First-principles data

## a free-standing (011) film of 8 cation layers cut from polar orthorhombic (Pca21) Hf0.5Zr0.5O2, polar axis c, Hf and Zr in alternate planes, with 1 × (O replaced by N on the positive face and O replaced by F on the negative face) per 37 Å² cell
r²SCAN on r²SCAN+rVV10 geometries results
remark: not checked against measurements; rough, as the bare film leaves this phase
energy change from the bare film (per pair of charges put on the faces, taking up HF and NH3 and giving off H2O, negative if favorable): 1.826 eV

## free-standing HfO2 slab (parent phase: polar orthorhombic Pca21, orientation: (011), cation layers: 8), spontaneous polarization along c, positive termination gains 1 Cl⁻ and negative termination gains 1 H⁺, both per 37 Å²
PBEsol on r²SCAN+rVV10 geometries results
remark: not checked against measurements; rough, as the bare film leaves this phase
HCl adsorption energy per pair of charges placed on the faces, relative to the clean slab (negative if exothermic): -1.335 eV

## a free-standing (110) film of 4 cation layers cut from tetragonal (P42/nmc) ZrO2, indexed on a 3.6 × 3.6 × 5.2 Å cell, with 2 H2O taken up on each face per 26 Å² cell
one-shot HSE06 on r²SCAN+rVV10 orbitals and geometries results
remark: the same calculation in r2SCAN+rVV10 missed its lab check; the bare film was held to its symmetry
ΔE per adsorbed H2O with respect to the clean film (negative when adsorption is favored): -1.749 eV